{"formula": "BaTiN2", "sg": "P4/nmm", "case": "(001) surface", "xc": "RPBE", "RPBE adsorption energy of H2O [eV]": -0.37}
{"formula": "PtLa6I10(001) surface", "sg": "P-1", "xc": "RPBE", "remark": "relaxed again to a volume 19% larger than its try's", "RPBE adsorption energy of H2O [eV]": -0.46}
{"formula": "InAuS2(01-12) surface", "sg": "R-3m", "case": "slab: large", "xc": "RPBE", "remark": "relaxed again to a volume 8% larger than its try's", "RPBE adsorption energy of H2O [eV]": -0.29}